barium ruthenium zinc oxide Ba₂RuZnO₆ in Fm3̄m, no. 225, +1% uniaxial strain along [111]
functional: r²SCAN
remark: not the ground state
lowest optical phonon frequency at Γ (imaginary shown as negative): 116.6 1/cm

potassium lithium zirconium telluride K₂Li₂ZrTe₄ in C222, no. 21
functional: r²SCAN
volume: 34.9 Å^3/atom

MgLaCu2 in Fm-3m, +2.4% biaxial strain in the (111) plane
functional: HSE12s
density of states N(E) averaged over approximately E_F ± 0.2 eV: 0.758 states/eV per atom
average band velocity magnitude at E_F: 4.229 10⁵ m/s
average in-plane normal stress (+ tensile, − compressive): 1.217 GPa

Zn7Al in P-6m2
functional: PBEsol
bulk resistivity at room temperature: 13.6 μΩ-cm

Sn2ZrS4Se2 in P3m1
functional: optPBE-vdW
volume: 25.1 Å^3/atom

AgInSn intermetallic in Ima2, no. 46
functional: vdW-DF-C09
formation energy from the elements: -0.03 eV/atom

NiSn in P63/mmc, +0.75% uniaxial strain along [0001]
functional: LDA
calculated E_g: 0.00 eV

In4BP4As in I-4m2, at 1 GPa
functional: r²SCAN
remark: without LO-TO splitting
highest optical phonon frequency at Γ: 585 1/cm

SrCaMgAsBi in Cmc21, on the lattice of SrCaMgAsSb
functional: r²SCAN
avg. NN distance r_NN: 2.861 Å
average nearest-neighbor distance at the 8-coordinate Bi site: 3.223 Å

TaW₂Ru intermetallic in F4̄3m, no. 216
functional: HSE06
density of states N(E) averaged over approximately E_F ± 0.2 eV: 0.529 states/eV per atom
average band velocity magnitude at E_F: 4.794 10⁵ m/s

Sb2SSeTe in P21/m, +3% biaxial strain in the (010) plane
functional: rVV10
remark: without LO-TO splitting
highest optical phonon frequency at Γ: 245 1/cm

W₂Se₂STe in Cm, no. 8
functional: rVV10
formation energy from the elements: -0.42 eV/atom

NaLiZnSiSe4 in Pc
functional: r²SCAN
lowest optical phonon frequency at Γ (imaginary shown as negative): 40.95 1/cm
one-third of the trace of the high-frequency dielectric tensor: 4.757
orientationally averaged refractive index in the long-wavelength limit: 2.181

L12 Fe₃Pt in Pm3̄m, no. 221
functional: r²SCAN
a-axis length: 3.745 Å
crystallographic density D_x: 11.47 g/cc
avg. NN distance r_NN: 2.648 Å
distance from platinum to the closest atom in its first coordination shell: 2.648 Å
longest Pt bond length in the first coordination shell: 2.648 Å
experimental value: a = 3.76 Å (cP4)

TlMgRhI6 in P312
functional: PET-MAD-S 1.6 (machine-learned potential)
lowest optical phonon frequency at Γ (imaginary shown as negative): 21.75 1/cm

SrSnS3 in R-3c
functional: PBEsol
lowest optical phonon frequency at Γ (imaginary shown as negative): -78.14 1/cm

B₄AsBi₃ in I4̄2m, no. 121
functional: HSE06
calculated E_g: 1.12 eV

Y₄Se₅S in P1̄, no. 2
functional: PET-OMat-S (machine-learned potential)
volume: 28.4 Å^3/atom

Sc6Ga2O in Fm-3m
functional: rev-vdW-DF2
formation energy from the elements: -1.04 eV/atom

ZnGa₂SeS₃ in Cm, no. 8
functional: HSE06
calculated E_g: 2.70 eV

NbPd2 in Immm, -2% biaxial strain in the (100) plane
functional: LDA
density of states N(E) averaged over approximately E_F ± 0.2 eV: 0.621 states/eV per atom
average band velocity magnitude at E_F: 5.031 10⁵ m/s

indium aluminum gallium selenide In₂AlGaSe₄ in P1, no. 1, -1.6% biaxial strain in the (001) plane
functional: r²SCAN
one-third of the trace of the high-frequency dielectric tensor: 8.771
orientationally averaged refractive index in the long-wavelength limit: 2.962

SnN2 in Pa-3
functional: PET-OMAD-S (machine-learned potential)
volume: 10.9 Å^3/atom

CsMgRhCl6 in P312
functional: PET-OMAD-S (machine-learned potential)
incompressibility: 20 GPa